Computed values

1. Ba₂Zn₂Sb₃ (space group C2/m): r2SCAN+rVV10 Bader partial charge averaged over Ba sites 1.29 e, Bader partial charge averaged over Zn sites 0.27 e, Bader partial charge averaged over Sb sites -1.04 e
2. Sr₂SnS₄ (space group Ama2): r2SCAN+rVV10 Bader partial charge averaged over Sr sites 1.56 e, Bader partial charge averaged over Sn sites 1.55 e, Bader partial charge averaged over S sites -1.17 e
3. PtCu2Zn6 (space group P-3m1): DFT (r2SCAN) Bader partial charge averaged over Pt sites -1.04 e, Bader partial charge averaged over Cu sites -0.05 e, Bader partial charge averaged over Zn sites 0.19 e
4. Ni3AlO6 (space group P-3m1): r2SCAN+U Bader partial charge averaged over Ni sites 1.46 e, Bader partial charge averaged over Al sites 2.56 e, Bader partial charge averaged over O sites -1.16 e